Computed values

We ran PBEsol+DMFT on MnPd2Al (I4/mmm) and found that its largest screened d-shell local moment in the paramagnetic phase is 3.773 μ_B and its max. d-shell μ_inst is 3.879 μ_B.